When CaAgTeF (space group P4/nmm) is calculated with r2SCAN, the volume is 20.8 Å³/atom.
We ran r2SCAN on a (100) slab of Rh3In3Ge4 (space group Im-3m) and found that its work function is 4.14 eV.
We ran r2SCAN on a (001) slab of Hf2N2Te (space group Immm) and found that its surface energy is 0.57 J/m2.
When GaAlO3 (space group C2/m) (temperature: 300) is calculated with Boltzmann equation in PET-MAD, on a structure that the potential relaxed and DFT didn't, the share of the lattice thermal conductivity that is tunnelling between modes at 300 K by the Boltzmann equation in a learned potential is 1.28 %, the share of the heat-carrying phonons' scattering that is by four-phonon collisions at 300 K by the Boltzmann equation in a learned potential is 3.2 %, the free path beyond which half of the heat is carried at 300 K by the Boltzmann equation in a learned potential is 62.2 nm, the lattice thermal conductivity along a at 300 K by the Boltzmann equation in a learned potential is 18.40 W/(m K), the lattice thermal conductivity along b at 300 K by the Boltzmann equation in a learned potential is 33.68 W/(m K) and the lattice thermal conductivity along c at 300 K by the Boltzmann equation in a learned potential is 22.12 W/(m K).
We ran HSE06 on BaGeO3 (space group P6_3cm) and found that its calculated least direct gap is 5.62 eV.
When Eu2Ta4WMoS12 (space group Amm2) is calculated with r2SCAN (remark: the magnetic order is undecided), the largest atomic moment is 6.80 μB, the magnetisation is 0.39 T and the lead of parallel spins over the best other order is 0.0 meV per magnetic atom.
We ran r2SCAN+rVV10 on a (001) slab of BaScSi (space group P4/nmm) and found that its surface energy is 0.44 J/m2.
When Ti3Ni20P6 (space group Fm-3m) is calculated with PBEsol, the shear modulus is 52 GPa and the Young's modulus is 143 GPa.